DFT results

r²SCAN run on cubic Pd₆SnY₁₂ in Im3̄, No. 204 (remark: metallic, and in good metals electrons carry most of the heat) finished: bulk over shear modulus = 2.62, longitudinal sound speed = 3.97 km/s, transverse sound speed = 1.99 km/s, mean sound speed = 2.24 km/s, Debye temperature = 224 K, minimum lattice thermal conductivity = 0.50 W/(m K)
r²SCAN run on Y2S3 in P21/m finished: bulk over shear modulus = 2.29, longitudinal sound speed = 5.53 km/s, transverse sound speed = 2.90 km/s, mean sound speed = 3.25 km/s, Debye temperature = 339 K, minimum lattice thermal conductivity = 0.77 W/(m K)
r²SCAN run on Sr4Bi2O9 in P21/c finished: bulk over shear modulus = 2.07, longitudinal sound speed = 5.14 km/s, transverse sound speed = 2.79 km/s, mean sound speed = 3.11 km/s, Debye temperature = 372 K, minimum lattice thermal conductivity = 0.96 W/(m K)
r²SCAN run on tetragonal Mg₅Ni₄Y₉ in P4/mmm, No. 123 (remark: metallic, and in good metals electrons carry most of the heat) finished: bulk over shear modulus = 2.33, longitudinal sound speed = 4.39 km/s, transverse sound speed = 2.29 km/s, mean sound speed = 2.56 km/s, Debye temperature = 264 K, minimum lattice thermal conductivity = 0.60 W/(m K)
r2SCAN+rVV10 run on triclinic C₁₄H₁₄N₄O₆ in P1̄, No. 2 finished: bulk over shear modulus = 2.33, longitudinal sound speed = 3.71 km/s, transverse sound speed = 1.94 km/s, mean sound speed = 2.17 km/s, Debye temperature = 311 K, minimum lattice thermal conductivity = 0.98 W/(m K)
r²SCAN run on hexagonal Ni₂SnY in P6₃/mmc, No. 194 (remark: metallic, and in good metals electrons carry most of the heat) finished: bulk over shear modulus = 1.99, longitudinal sound speed = 4.85 km/s, transverse sound speed = 2.66 km/s, mean sound speed = 2.96 km/s, Debye temperature = 339 K, minimum lattice thermal conductivity = 0.84 W/(m K)
r²SCAN run on tetragonal AuMg₃Y₄ in P4/mmm, No. 123 (remark: metallic, and in good metals electrons carry most of the heat) finished: bulk over shear modulus = 1.88, longitudinal sound speed = 4.24 km/s, transverse sound speed = 2.37 km/s, mean sound speed = 2.64 km/s, Debye temperature = 264 K, minimum lattice thermal conductivity = 0.56 W/(m K)
r²SCAN run on WNi8 in I4/mmm (remark: metallic, and in good metals electrons carry most of the heat) finished: bulk over shear modulus = 2.40, longitudinal sound speed = 5.84 km/s, transverse sound speed = 3.02 km/s, mean sound speed = 3.38 km/s, Debye temperature = 454 K, minimum lattice thermal conductivity = 1.3 W/(m K)
r²SCAN run on rhombohedral AgMgY₄Zn₂ in R3̄m, No. 166 (remark: metallic, and in good metals electrons carry most of the heat) finished: bulk over shear modulus = 1.93, longitudinal sound speed = 4.36 km/s, transverse sound speed = 2.41 km/s, mean sound speed = 2.69 km/s, Debye temperature = 278 K, minimum lattice thermal conductivity = 0.61 W/(m K)
r²SCAN run on double perovskite IrLiO₆Pr₂ finished: bulk over shear modulus = 2.16, longitudinal sound speed = 4.90 km/s, transverse sound speed = 2.62 km/s, mean sound speed = 2.93 km/s, Debye temperature = 378 K, minimum lattice thermal conductivity = 1.1 W/(m K)
r²SCAN run on monoclinic Ca₃Cl₂O₄Si in P2₁/c, No. 14 finished: bulk over shear modulus = 1.49, longitudinal sound speed = 5.57 km/s, transverse sound speed = 3.31 km/s, mean sound speed = 3.67 km/s, Debye temperature = 423 K, minimum lattice thermal conductivity = 1.0 W/(m K)
r²SCAN run on tetragonal Co₂CrMn₅ in I4/mmm, No. 139 (remark: metallic, and in good metals electrons carry most of the heat) finished: bulk over shear modulus = 1.38, longitudinal sound speed = 5.45 km/s, transverse sound speed = 3.31 km/s, mean sound speed = 3.66 km/s, Debye temperature = 465 K, minimum lattice thermal conductivity = 1.2 W/(m K)
r²SCAN run on hexagonal AlAuN₂Ti₄ in P6̄m2, No. 187 (remark: metallic, and in good metals electrons carry most of the heat) finished: bulk over shear modulus = 1.67, longitudinal sound speed = 6.76 km/s, transverse sound speed = 3.90 km/s, mean sound speed = 4.33 km/s, Debye temperature = 546 K, minimum lattice thermal conductivity = 1.5 W/(m K)
r²SCAN run on Pd9AuSb2 in P4/mmm (remark: metallic, and in good metals electrons carry most of the heat) finished: bulk over shear modulus = 3.55, longitudinal sound speed = 4.34 km/s, transverse sound speed = 1.96 km/s, mean sound speed = 2.21 km/s, Debye temperature = 261 K, minimum lattice thermal conductivity = 0.72 W/(m K)
r²SCAN run on orthorhombic Hf₃NSc in Pmn2₁, No. 31 (remark: metallic, and in good metals electrons carry most of the heat) finished: bulk over shear modulus = 1.76, longitudinal sound speed = 4.47 km/s, transverse sound speed = 2.54 km/s, mean sound speed = 2.83 km/s, Debye temperature = 317 K, minimum lattice thermal conductivity = 0.76 W/(m K)
r²SCAN run on orthorhombic F₆HgSr₂ in Immm, No. 71 finished: bulk over shear modulus = 3.18, longitudinal sound speed = 4.50 km/s, transverse sound speed = 2.12 km/s, mean sound speed = 2.38 km/s, Debye temperature = 284 K, minimum lattice thermal conductivity = 0.78 W/(m K)